DFT results

| formula | space group | case | method | remark | result |
|---|---|---|---|---|---|
| rhombohedral ZnInGaO₄ | R3m | Au_In defect, ordered model, charge +2, no free-carrier scattering, averaged over directions | HSE06 (partly with r²SCAN force constants) + T-matrix and Boltzmann transport | the same calculation in r2SCAN missed its lab check on dopants that give free carriers; the defect's scattering is probably a little low; the change in the bonds probably reaches beyond the atoms calculated; the real, disordered material conducts heat much less well | lattice thermal conductivity at room temperature for a defect concentration of 1 × 10¹⁷ cm⁻³ 25.4 W/(m·K); lattice component of the thermal conductivity at room temperature with 1 × 10¹⁸ defects per cm³ 25.3 W/(m·K); lattice heat conductivity for 1 × 10¹⁹ defects per cubic centimeter at room temperature 24.8 W/(m·K); phonon thermal conductivity at room temperature and a defect density of 1 × 10²⁰ cm⁻³ 21.2 W/(m·K); phononic thermal conductivity at room temperature with 1 × 10²¹ defects per cubic centimetre 12.5 W/(m·K) |
| gaseous LaO | - | name: lanthanum monoxide | CCSD(T)//ωB97X-D3(BJ) | not checked against measurements | VIE 5.37 eV; adiabatic IE 5.24 eV; vertical electron affinity 1.05 eV |
| Al(acac)(CH3)2 adsorbed on Al/Rh-terminated RhAl(110) | - | acac: acetylacetonate | optB88-vdW//rev-vdW-DF2 | the same calculation in rev-vdW-DF2 missed its lab check | adsorption energy, with more negative values meaning stronger binding -1.54 eV; formation energy taking Al(s), CH₄(g), H₂O(g) and H₂(g) as the reference states 2.77 eV |
| vacant N site near the boundary between Al₂O₃ and GaN(0001) | - | 6.2 Å into the GaN from interface 2, the N face, (000-1), of GaN against Al2O3, at a site bonded to 4 Ga | HSE06 | one site in one model; this method missed its lab check | ε_vert(+1→0) − E_VBM(GaN) 3.69 eV; E(q = 0, geometry of q = +1) − E(q = 0, relaxed geometry) 0.68 eV; ε_vert(0→+1) − E_VBM(GaN) 2.18 eV; E(q = +1, geometry of q = 0) − E(q = +1, relaxed geometry) 0.83 eV; mass-weighted displacement ΔQ between charge states +1 and 0 3.3 amu^½ Å |
| bare WC(0001), ending in W | - | reaction H2 → H* + H*, 0.88 nm² cell | optB88-vdW//r²SCAN+rVV10 | r2SCAN+rVV10 missed its lab check on barriers | surface reaction barrier starting from the adsorbed state 0.21 eV; E_TS − E(separated reactants) -0.20 eV |
| the gas-phase dissociative ionization e⁻ + PMe2(NHMe) → PMe(NHMe) + CH3⁺ + 2 e⁻ | - | - | r²SCAN-D4//ωB97X-D3(BJ) | not checked against measurements | reaction threshold energy from thermochemistry at 0 K 12.79 eV |
| aqueous [TiO(HPO4)(H2O)4] | - | distorted octahedral, singlet, ligand bound by 1 phosphoryl O, protonated at phosphoryl O; ligand, in any protonation state: phosphate | ωB97M-V/SMD//B3LYP-D4 with no outer waters | - | Ti charge in Knizia's intrinsic atomic orbital scheme 1.41 e; HPO₄ ligand charge (IAO) -1.36 e; mean IAO fragment charge per aquo ligand 0.15 e; IAO atomic charge of the oxido ligand -0.64 e; charge of the most positive hydrogen atom in the intrinsic atomic orbital basis 0.451 e |
| hexagonal GaN | - | Niᵢ defect, charge +1, spin 1/2, about Cs symmetry, nucleus: N with 1 Ni at 1.92 Å and 4 Ga at 1.93 to 2.10 Å, 1.92 Å from the atom with the most spin | r²SCAN on HSE06 geometries | in a test radical the isotropic part was over 25% off the all-electron value | isotropic ¹⁴N hfcc 6.08 MHz; nitrogen-14 anisotropic hyperfine parameter (A∥ − a)/2 4.22 MHz |
| perovskite-type CaTiO₃ in which lanthanum replaces 3 of the calcium atoms and aluminum replaces 3 of the titanium atoms in 8 formula units | - | one quasi-random cell, stress-free, space group P1, pseudocubic axes a ≤ b ≤ c | PBEsol | not checked against measurements; the perovskite cell's tilts and polarity may come from its cation order | average inter-octahedral bond angle at the shared anions 159.3 degrees; largest absolute difference between a cell angle and 90° 0.2 degrees |
| hexagonal TaSi₂ | P6₂22 | Taᵢ defect | PBEsol | not checked against measurements | effective formation energy at 300 °C and exact stoichiometry 6.84 eV |
| gas-phase dissociative electron attachment e⁻ + Sb(OEt)3 → Sb(OEt)2 + OEt⁻ | - | - | ωB97M-V//ωB97X-D3(BJ) | not checked against measurements | reaction threshold energy from thermochemistry at 0 K 1.65 eV |
| reaction Ni(CH3N(CH2)CH2CH(CH3)O)* → Ni* + CH3N(CH2)CH2CH(CH3)O* on Ni-terminated δ-Ni2Si(100) (axes b < a < c) | - | - | rev-vdW-DF2 | this method puts whole depositions too far uphill | reaction energy with each species adsorbed separately -0.24 eV |
| ferroelectric Pca2_1 HfO₂(001) film sandwiched between Pt(111) electrodes under short-circuit conditions | - | 8 cation planes thick, fcc Pt strained to fit the film, abrupt single-domain model, polarization counted from cubic fluorite | TASK on r²SCAN+rVV10 geometries | the same calculation in HSE06 missed its lab check; the electrode is strained by up to 6.2%; an electrode reconstructed | Schottky barrier for electrons Φ_Bn (P away from the contact) 3.70 eV; φ_Bn at the interface where P points from the film into the electrode 3.98 eV; E_F − E_V at the interface that the polarisation points away from 2.16 eV; Schottky barrier for holes Φ_Bp (P toward the contact) 1.88 eV |
| O in place of one Sc atom 4.8 Å below the Sc-terminated ScSi(010) surface | - | axes c < a < b, O relaxes off the site | rev-vdW-DF2 | - | Δz of O from the topmost clean-surface atoms (positive outward) -4.07 angstrom; off-site relaxation distance of oxygen 2.22 angstrom; distance between O and the closest Si atom 1.91 angstrom; distance between O and the closest Sc atom 2.09 angstrom; Bader charge of the oxygen atom -1.43 e; maximum displacement of the host atoms 0.41 angstrom |
| reaction Si(CH3)3(N(CH3)2)* → Si(CH3)2(N(CH3)2)* + CH3* on Mo(110) | - | - | harmonic transition-state theory on optB88-vdW//rev-vdW-DF2 | the same calculation in rev-vdW-DF2 missed its lab check on barriers | base-10 logarithm of the forward reaction rate constant in s⁻¹ at 200 °C 5.2; base-10 logarithm of the forward reaction rate constant in s⁻¹ at 300 °C 6.3; base-10 logarithm of the forward reaction rate constant in s⁻¹ at 400 °C 7.0; log10 of the reverse rate constant in s⁻¹ at 300 °C, per site at unit coverages -3.6; log10 of the reactive uptake coefficient per gas-surface collision at T = 300 °C -2.0 |
| hydroxylated bixbyite In2O3(111), with 3.4 bridging OH per nm² | - | etch step HF(g) → F (on 1 In) + H (on 1 O) (HF splitting its H-F bond, starting over In and O), 1.78 nm² cell | r²SCAN+rVV10 | - | zero-point energy term in the adsorption energy of the pre-reaction complex 0.03 eV; ZPE correction to ΔE_rxn (product relative to separated reactants) 0.11 eV |